Calculated properties

a-In–Ga–Zn–O with cation ratio In:Ga:Zn = 1:3:2, O atom (bonded to 1 In, 2 Ga and 1 Zn; 3.31 Å from the defect) at an O vacancy with one H 3.9 Å away (charge -1; as H on metal; the missing O was bonded to 2 Ga and 1 Zn; the metals nearest to the vacant site are Zn at 1.2 Å, Ga at 1.8 Å, Ga at 2.2 Å, Zn at 3.1 Å and Zn at 3.6 Å) / r²SCAN (remark: such values missed their lab check; a learned potential made the glass; metals trap two of the electrons, and in HSE06 such forms are almost never as stable as charge +1; includes a lasting rearrangement of the glass) / NQCC C_Q for ¹⁷O: 2.85 MHz / asymmetry ηQ of the quadrupole coupling tensor: 0.75
low-density a-InGaZnO4 model with ρ = 5.24 g·cm⁻³, O atom (neighbours Ga at 1.81 Å (which has 4 O), Zn at 1.93 Å (4 O), Zn at 1.95 Å (4 O)), defect-free, quenched sample 5, 1 eV broadening, energy scale calibrated to ZnO's measured peak / r²SCAN with half a core hole (remark: such values missed their lab check; a learned potential made the glass) / O K-edge absorption onset at a cross section of 0.25 Mb: 532.19 eV / centre of gravity of the oxygen K-edge X-ray absorption spectrum over 528–548 eV: 539.24 eV / position of the 1st of 3 absorption peaks at the O K edge: 533.7 eV / O K-edge XAS peak position (peak 2 of 3): 536.5 eV / O K-edge XAS peak energy E_peak (3rd of 3): 538.7 eV
Cu at the Σ3 (112)[1-10] symmetric tilt grain boundary (coherent twin) in bcc W, substituting for W, 2.71 solute atoms per nm² / r²SCAN / d_min(Cu-W): 2.68 angstrom / Bader-analysis charge state of the copper solute (negative = electrons gained): -0.29 e / GB expansion along the plane normal, referenced to the clean GB: -0.07 angstrom
one additional La atom in a low-density amorphous SiO2 network, charge +1, Fermi level at mid-gap, mean over cells' lowest sites / HSE06 on r²SCAN geometries (remark: not checked against measurements; the glass is a bond-switching model) / solution energy relative to a free La atom: -5.35 eV
MgZnSe2 (space group P-4m2), Re on Mg's site, an ordered alloy / G0W0@r²SCAN + r²SCAN+rVV10 relaxation energies (remark: spin-orbit coupling matters here, and is left out; less sure for a partly filled d or f shell; the host's gap may be too narrow; not converged with the cell's size; not checked against measurements) / (+2/+1) charge transition level above the VBM: 1.32 eV
Ga on Al's site near the interface of amorphous Al2O3 on amorphous In3GaZn2O8, 0.5 Å into the amorphous Al2O3 from interface 1, at a site bonded to 4 O, Fermi level at the VBM of amorphous In3GaZn2O8, against α-Ga and fcc Al / HISS (remark: one site in one model; a hybrid's energy for a metal is a doubtful reference; not checked against measurements) / formation energy of the defect with charge q = 0: 3.19 eV
trinickel silicide (space group Pm-3m, cubic), Cu impurity, rich limits set by the pure elements or spontaneous vacancies, ignoring other compounds / r²SCAN (remark: not checked against measurements) / equilibrium interstitial diffusion activation energy Q in the Ni-rich limit, measured from its lowest-energy site: 4.07 eV / equilibrium interstitial diffusion activation energy Q in the Si-rich limit, measured from its lowest-energy site: 4.65 eV
Ru self-diffusion along the coincidence interface of Ru(0001) with Al-terminated α-Al2O3(0001), matched at 3:1 surface cells, rotated by 30°, Al2O3 strained by -1.6% and -1.6% / r²SCAN (remark: this method missed its lab check; an idealized interface; the cell's two interfaces act on each other across the thin layer) / activation energy for Ru self-interstitial migration along [2-1-10]: 1.51 eV / activation energy for Ru self-interstitial migration along [01-10]: 1.51 eV
a-In–Ga–Zn–O with cation ratio In:Ga:Zn = 3:2:1, O atom (bonded to 2 In and 1 Ga; to 2 In, 1 Ga and 1 Zn without the defect; 2.58 Å from the defect) at an O vacancy holding one H (charge -1; as H on metal; the missing O was bonded to 1 In, 1 Ga and 1 Zn; nearest metals In at 1.9 Å, Ga at 2.0 Å, Zn at 2.4 Å, In at 2.5 Å and Ga at 3.0 Å) / r²SCAN (remark: such values missed their lab check; a learned potential made the glass; it may ionize in a larger cell; metals trap two of the electrons, and in HSE06 such forms are almost never as stable as charge +1; includes a lasting rearrangement of the glass) / NQCC C_Q for ¹⁷O: 2.28 MHz / asymmetry ηQ of the quadrupole coupling tensor: 0.73
hydroxylated α-Al2O3(0001), with 15.3 bridging OH per nm², surface O atom (bonded to 2 Al, and to Al of the adsorbate; level with the adsorbate-free surface's top heavy atom) beside the adsorbed product of the step O-AlMeCl* + O3 → O-AlCl(OOOMe)* (earlier: AlMe2Cl monomer binds at O-H and loses Me as CH4), coverage 0.73 per nm² / r²SCAN on r²SCAN+rVV10 geometries (remark: the product may have lower forms) / Q_Bader of O (ground state): -1.65 e / Bader charge on core-ionised O, counting the hole's positive charge: -0.92 e
gaseous GaCl3(NHMe2), name: trichloro(dimethylamine)gallium / binary-encounter-Bethe (BEB) theory on G0W0 levels//ωB97X-D3(BJ) (remark: not checked against measurements) / electron energy E_max at peak ionization cross section: 73 eV
Ga-Zn-O in the amorphous phase (Ga:Zn at. ratio 1:1), Ga atom (with a share of the trapped electrons; neighbours O at 1.91, 1.92 and 2.05 Å; nearest metal Zn at 2.42 Å; 4.29 Å from the defect) at interstitial H (charge -1; as a hydroxyl; nearest metals Zn at 2.4 Å, Zn at 2.5 Å, Ga at 2.6 Å, Ga at 2.7 Å and Zn at 2.7 Å) / r²SCAN (remark: such values missed their lab check; a learned potential made the glass; metals trap two of the electrons; includes a lasting rearrangement of the glass) / gallium-71 quadrupolar coupling C_Q: -24.6 MHz / asymmetry ηQ of the quadrupole coupling tensor: 0.67